crystal & system & functional & remark & reverse reaction barrier with respect to separately adsorbed products [eV] & E$_{a}$,app (from the gas-phase reactant) [eV] & change in transition-state energy from the clean surface, with both energies relative to the gas [eV] \\
\hline
splitting of adsorbed H$_{2}$ into 2 adsorbed hydrogen atoms on the molybdenum (110) surface carrying 2.7 N(CH$_{3}$)$_{2}$ species per square nanometer & periodic surface cell of 1.12 square nanometres & RPBE//rev-vdW-DF2 & the top lies below the separated reactants or products & 1.05 & -0.22 & -0.08 \\